Within PET-OMat-S (machine-learned potential), tetragonal Pt5PbP (#123) ((110) plane strained biaxially by +2.4%, remaining dimensions unchanged) is found to have a strain energy Es of 21.54 meV/atom and an average in-plane stress (σxx + σyy)/2 (tensile > 0) of 8.079 GPa.
tetragonal ZnRhSi2 (#129) (+4.5% [010] uniaxial strain) was studied in DFT (PBEsol) (remark: doubtful), where its strain energy Es equals 7.519 meV/atom.
cubic elemental silver (Ag) (#225) (+0.75% equibiaxial strain in (111)) was studied in LAK (remark: doubtful: the k-mesh, or the interpolation on it, may be too coarse), where its strain energy Es equals 2.086 meV/atom and its average in-plane stress (σxx + σyy)/2 (tensile > 0) equals 0.980 GPa.
Within PET-MAD-S 1.6 (machine-learned potential), monoclinic ordered WGe0.75Si1.25 (#8) (+2.4% equibiaxial strain in (010)) is found to have a strain energy Es of 22.52 meV/atom and an average in-plane stress (σxx + σyy)/2 (tensile > 0) of 10.42 GPa.
Ir7Pt (Fmm2) (-3% uniaxial strain along [001]) was studied in PET-OMAD-S (machine-learned potential), where its strain energy Es equals 22.90 meV/atom and its uniaxial stress (+ tensile, − compressive) equals -17.82 GPa.
monoclinic Pb3GeO8 (#3) (-4.5% equibiaxial strain in (001)) was studied in DFT (PBEsol), where its strain energy Es equals 39.26 meV/atom and its average in-plane stress (σxx + σyy)/2 (tensile > 0) equals -11.55 GPa.
tetragonal Fe2PtAl3 (#123) (+2% axial strain along [100] at fixed cross-section) was studied in r2SCAN meta-GGA (remark: doubtful), where its strain energy Es equals 23.52 meV/atom.
orthorhombic La3Ni2Sn7 (#65) (-2.4% [010] uniaxial strain) was studied in DFT (PBEsol) (remark: doubtful), where its strain energy Es equals 5.619 meV/atom.
Within MEAM (force field), orthorhombic CrMn3Ni2 (#38) (+0.8% equibiaxial strain in (001)) is found to have a strain energy Es of 1.014 meV/atom and an average in-plane stress (σxx + σyy)/2 (tensile > 0) of 1.681 GPa.
Within PET-OMAD-S+D3(BJ) (machine-learned potential), trigonal AlAsSiS (#156) (-1% equibiaxial strain in (0001)) is found to have a strain energy Es of 1.698 meV/atom and an average in-plane stress (σxx + σyy)/2 (tensile > 0) of -1.356 GPa.
Within MACE-MPA-0+D3(BJ) (machine-learned potential), monoclinic Nb2Re2S7Te (#6) (+1.5% axial strain along [010] at fixed cross-section) is found to have a strain energy Es of 1.812 meV/atom and a uniaxial stress (+ tensile, − compressive) of 2.040 GPa.
tetragonal MgSc2GeN4 (#121) (-1.5% [100] uniaxial strain) was studied in DFT (PBEsol), where its strain energy Es equals 0.732 meV/atom and its uniaxial stress (+ tensile, − compressive) equals -1.108 GPa.
Within PET-OMat-S (machine-learned potential), tetragonal Ce3Ni2B2N3 (#139) (+1% equibiaxial strain in (001)) is found to have a strain energy Es of 2.216 meV/atom and an average in-plane stress (σxx + σyy)/2 (tensile > 0) of 2.695 GPa.
Within DFT-LDA, B2 PdAl (+1.6% equibiaxial strain in (001)) (remark: doubtful: the k-mesh, or the interpolation on it, may be too coarse) is found to have a strain energy Es of 1.825 meV/atom and an average in-plane stress (σxx + σyy)/2 (tensile > 0) of 1.905 GPa.
Within HSE06 hybrid DFT, NbCr3Al2C2 (P3m1) (-1% biaxial strain in the (0001) plane) is found to have a strain energy Es of 3.215 meV/atom and an average in-plane stress (σxx + σyy)/2 (tensile > 0) of -4.194 GPa.
tetragonal SrPtGe3 (#107) (-3% equibiaxial strain in (001)) was studied in PET-OMat-S (machine-learned potential), where its strain energy Es equals 13.89 meV/atom and its average in-plane stress (σxx + σyy)/2 (tensile > 0) equals -3.572 GPa.
Within rVV10, MgZn2Cl6 (C2/m) (-0.75% biaxial strain in the (001) plane) is found to have a strain energy Es of 0.465 meV/atom and an average in-plane stress (σxx + σyy)/2 (tensile > 0) of -0.429 GPa.
Within PET-OMAD-S (machine-learned potential), C54 titanium digermanide (#70) ((010) plane strained biaxially by +1%, remaining dimensions unchanged) is found to have a strain energy Es of 3.215 meV/atom and an average in-plane stress (σxx + σyy)/2 (tensile > 0) of 3.236 GPa.
hexagonal La3CuSnSe7 (#173) (+1% equibiaxial strain in (0001)) was studied in r2SCAN meta-GGA, where its strain energy Es equals 1.177 meV/atom and its average in-plane stress (σxx + σyy)/2 (tensile > 0) equals 0.742 GPa.
triclinic C11H17NO3 (#1) (-1.5% [001] uniaxial strain) was studied in rVV10, where its strain energy Es equals 0.064 meV/atom and its uniaxial stress (+ tensile, − compressive) equals -0.259 GPa.
Within PET-OMat-S (machine-learned potential), monoclinic Pd5Ag (#12) (+1% equibiaxial strain in (001)) is found to have a strain energy Es of 2.369 meV/atom and an average in-plane stress (σxx + σyy)/2 (tensile > 0) of 2.328 GPa.
Within PET-MAD-S 1.6 (machine-learned potential), orthorhombic ordered NbSn1.5Ge0.5 (#43) (+1.2% [001] uniaxial strain) is found to have a strain energy Es of 0.474 meV/atom and a uniaxial stress (+ tensile, − compressive) of 0.770 GPa.
tetragonal tantalum phosphide (TaP) (#109) (-1% [001] uniaxial strain) was studied in HSE06 hybrid DFT, where its strain energy Es equals 1.142 meV/atom and its uniaxial stress (+ tensile, − compressive) equals -2.395 GPa.
orthorhombic TiTa3B4 (#25) (-1.2% [001] uniaxial strain) was studied in PET-OMat-S (machine-learned potential), where its strain energy Es equals 2.487 meV/atom and its uniaxial stress (+ tensile, − compressive) equals -6.118 GPa.
Within MACE-MPA-0 (machine-learned potential), tetragonal Hg2GeTe4 (#82) (-3% equibiaxial strain in (100)) is found to have a strain energy Es of 5.833 meV/atom and an average in-plane stress (σxx + σyy)/2 (tensile > 0) of -0.914 GPa.
magnesium metasilicate orthopyroxene (shear strain of +4.5% between the [010] and [001] directions) was studied in rigid-ion Morse (force field), where its strain energy Es equals 3.664 meV/atom and its tangential stress equals 2.420 GPa.
Within r2SCAN meta-GGA, monoclinic NaScAs2O7 (#5) ((001) plane strained biaxially by +2%, remaining dimensions unchanged) is found to have a strain energy Es of 6.003 meV/atom and an average in-plane stress (σxx + σyy)/2 (tensile > 0) of 3.907 GPa.
Within DFT (PBEsol), kesterite copper zinc tin sulfide (-1.2% [110] uniaxial strain) is found to have a strain energy Es of 0.812 meV/atom and a uniaxial stress (+ tensile, − compressive) of -1.038 GPa.
wurtzite InP (P63mc) (-1.6% biaxial strain in the (10-10) plane) was studied in r2SCAN meta-GGA, where its strain energy Es equals 5.483 meV/atom and its average in-plane stress (σxx + σyy)/2 (tensile > 0) equals -2.156 GPa.
Within MEAM (force field), TiAl3-type VPt3 (-1.2% equibiaxial strain in (001)) is found to have a strain energy Es of 4.952 meV/atom and an average in-plane stress (σxx + σyy)/2 (tensile > 0) of -4.535 GPa.
Within r2SCAN meta-GGA, Sn4Ge10SiC (P1) (-2.25% biaxial strain in the (001) plane) is found to have a strain energy Es of 10.88 meV/atom and an average in-plane stress (σxx + σyy)/2 (tensile > 0) of -3.275 GPa.
monoclinic Pb6SSeTe4 (#8) (-3% equibiaxial strain in (100)) was studied in GFN1-xTB (tight binding), where its strain energy Es equals 26.15 meV/atom and its average in-plane stress (σxx + σyy)/2 (tensile > 0) equals -3.246 GPa.